formula  symmetry  case  method  remark  result
ordered AlP0.75As0.25  #160  at a pressure of 2 GPa  DFT-r2SCAN  -  volume 20.6 Å³ per atom
Cu2AgAu  #10  -  DFT-r2SCAN  -  energy of formation 0.07 eV per atom
CaCdBr2  #166  -  DFT (LDA)  without LO-TO splitting  top optical phonon 252 cm⁻¹
Sn5GeSi3C3  #8  ε_biax = +2% in the (010) plane  DFT-r2SCAN  without LO-TO splitting  top optical phonon 546 cm⁻¹